Calculated properties

monoclinic HfO2, carbon-niobium pair (C_{O}–Nb_{Hf}), charge -2, spin 1/2, on the O site with 4 Hf at a mean 2.20 Å, about C1 symmetry, nucleus: Hf with 6 O at 2.06 to 2.27 Å and 1 C at 2.20 Å, 3.43 Å from the atom with the most spin by hybrid DFT (HSE06) (remark: hardly checked against measurements for such a metal; the isotropic part lacks core polarization) -> hafnium-177 hyperfine interaction tensor eigenvalue closest to zero 13.8 MHz, hafnium-177 hyperfine interaction tensor eigenvalue with the middle absolute value 15.4 MHz, ¹⁷⁷Hf A-tensor eigenvalue of largest magnitude 15.6 MHz